1. (0001) Ca5P3F surface in P63/mcm, No. 193, terminated by half a layer of Ca2F, with Ca3P3 beneath, from the bulk band edges: HSE IP 2.20 eV
2. (11-1) Cu2CdGeTe2Se2 surface in C2, No. 5, CdTeSe-terminated, with Ge beneath, from the bulk band edges: r2SCAN+rVV10 IP 5.28 eV
3. (011) Ba6Mg7F26 surface in Immm, No. 71, terminated by Ba (out of BaF2), with 2 F beneath, from the bulk band edges: HSE IP 8.93 eV
4. (111) beta-RuP4 surface in P-1, No. 2, P-terminated, with P and Ru beneath, from the bulk band edges: r²SCAN IP 5.36 eV
5. Cu2MgSiSe4 in Pmn21, (110) surface, ending in MgSe over CuSe, from the bulk band edges: HSE IP 5.59 eV
6. (100) Na2AgAs surface in Cmcm, No. 63, Na-terminated, with AgAs beneath, from the bulk band edges: HSE IP 3.00 eV
7. NaTb(SO4)2·H2O in P3121, (10-10) surface, ending in O over 3 O, H (out of OH), half a plane of H, S, NaTbO, S, half a plane of H and OH, from the bulk band edges: r²SCAN (remark: 4f levels left out) IP 7.79 eV
8. (110) MgAl4O7 surface in C2/c, No. 15, O-terminated, with Al beneath, from the bulk band edges: r²SCAN IP 7.18 eV
9. (11-1) α-NiMoO4 surface, terminated by 3 O, with Mo beneath, from the bulk band edges: HSE IP 8.65 eV
10. (100) LaCuW2O8 surface in P-1, No. 2, O-terminated, with O and LaO beneath, from the bulk band edges: HSE IP 5.58 eV
11. (010) SrCaZnAs2 surface in Cmc21, No. 36, Sr-terminated, with As beneath, from the bulk band edges: r2SCAN+rVV10 IP 2.81 eV
12. (110) chalcopyrite BeGeP2 surface, P-terminated, with BeGe beneath, from the bulk band edges: HSE IP 5.81 eV
13. (101) In2MoO6 surface in P42/mnm, No. 136, InO-terminated, with O beneath, from the bulk band edges: HSE IP 8.23 eV
14. CuBe2GaSe4 in I-42m, (001) surface, ending in half a plane of Be over 2 Se, from the bulk band edges: HSE IP 5.66 eV
15. (001) Rh2O3(III)-type In2O3 surface, O-terminated, with In and O beneath, from the bulk band edges: HSE IP 7.12 eV [measured: In2O3 (Ia-3): ionisation energy = 8.15 eV]
16. (010) Ba2In2O5 surface in Pmm2, No. 25, terminated by half a layer of InO2, with Ba beneath, from the bulk band edges: HSE IP 5.92 eV